formula	symmetry	method	unit-cell edge length a [angstrom]	c-axis lattice parameter [angstrom]	theoretical density [g/cc]	average nearest-neighbor distance ⟨dNN⟩ [angstrom]	shortest Te nearest-neighbour distance [angstrom]	longest Te–neighbour distance in the first coordination sphere [angstrom]	lab value
Te	#152	HSE06	4.670	5.802	5.800	2.794	2.794	2.794	a = 4.45, c = 5.92 Å (hexagonal), density 6.24 g/cm³ (hexagonal-rhombohedral, 293 K)